First-principles data

With r²SCAN, we obtain for the point defect Va_O^× (next to 4 Mg and 2 V) in Mg3VO4 (space group P2/c) (supercell of 32 atoms) a net spin magnetisation per cell of 0.000 μB and a largest local magnetic moment (spin contribution) of 2.301 μB.
With EAM (force field), we obtain for TiTaPt2Al4 (space group Pmm2) an average volume per atom of 16.4 Å³ per atom.
Calculations on the (101) surface of Ca5PdAg4 (space group P4/mmm) (7.1 Å film) with PET-OMat-S (machine-learned potential) yield a γ_surf of 0.61 J/m^2.
With GGA-PBEsol, we obtain for the point defect Al_Co (site 2 of 3) in Fe7Co5Ni2 (space group P4/mmm) (x_Al = 20%) a density of states within about 0.4 eV of the Fermi energy of 0.979 states/eV per atom, a spin polarization around the Fermi energy of -62.06 %, a net spin magnetisation per cell of 25.59 μB and a largest local magnetic moment (spin contribution) of 2.774 μB.
Calculations on Zn substituting for Fe (site 2 of 3) in Fe6Co3PtNi2 (space group P4/mmm) (8.33% Zn) with GGA-PBEsol yield a density of states within about 0.4 eV of the Fermi energy of 0.951 states/eV per atom, a spin polarization around the Fermi energy of -55.93 %, a net spin magnetisation per cell of 42.33 μB and a largest local magnetic moment (spin contribution) of 2.816 μB.
With DFT-LDA, we obtain for the (11-20) surface plane of SrAuBi (space group P6_3mc) (film thickness 9.6 Å) (remark: doubtful: it includes the strain energy of another functional's geometry) a γ_surf of 0.87 J/m^2.
With r2SCAN+SOC, we obtain for the (100) surface of Ir5Rh4 (space group I4/mmm) (8.1 Å film) (remark: doubtful) a density of states within about 0.2 eV of the Fermi energy of 1.286 states/eV per atom.
Calculations on the (100) surface plane of La2Ir2Pt2P3 (space group I-4m2) (film thickness 8.2 Å) with HISS yield a calculated energy band gap of 0.00 eV.
With GGA-PBEsol, we obtain for the (110) surface plane of Zr2MnRh (space group P4/mmm) (film thickness 9.0 Å) (remark: doubtful) a density of states within about 0.2 eV of the Fermi energy of 0.821 states/eV per atom.
Calculations on a (10-10) slab of Ag2CrO2 (with a thickness of about 10 Å) with HSE yield a density of states within about 0.2 eV of the Fermi energy of 0.122 states/eV per atom, a spin polarization around the Fermi energy of 56.50 % and a largest local magnetic moment (spin contribution) of 2.564 μB.
With BEEF-vdW, we obtain for a neutral Zn-on-Y antisite in Mg3Y3AgZn2 (space group P31m) (27-atom cell, from the pure elements) a defect formation enthalpy ΔHf of 1.23 eV.
With GGA-PBEsol, we obtain for ordered IrIn0.2Ga0.8 (space group P4/mmm) a stiffness matrix element C33 of 311.5 GPa, a stiffness matrix element C44 of 71.90 GPa, a polycrystalline Poisson's ratio ν (Hill average) of 0.347, a longitudinal wave velocity of the polycrystalline aggregate of 4.620 km/s, a polycrystalline transverse sound velocity of 2.236 km/s and a ΘD (elastic) of 308.0 K.
Calculations on the (010) surface plane of Nb3Ru (space group Immm) (film thickness 9.0 Å) with r²SCAN yield a density of states within about 0.2 eV of the Fermi energy of 0.816 states/eV per atom.
With HSE06+D3(BJ), we obtain for a sheet of AsP3 (space group Pm) (2 layers) (remark: doubtful) an electron affinity χ of 3.92 eV.
Calculations on the point defect Ag_Ti (13-fold site) in ZrTi4Ir (space group C2/m) (1-in-24 replacement) with r²SCAN yield a unit-cell parameter a of 9.824 Å, a length of lattice vector b of 4.522 Å, a c-axis lattice parameter of 5.587 Å, a mean dopant–neighbour distance over the 13 closest atoms of 3.005 Å and a relative change in mean atomic volume of -0.009 %.
Calculations on the point defect Va_O^× (site 2 of 3) in Sr2CaNbO6 (space group P2_1/c) (vs. pure elements, 40 atoms/cell) with GGA-PBEsol yield a defect formation enthalpy ΔHf of -0.65 eV.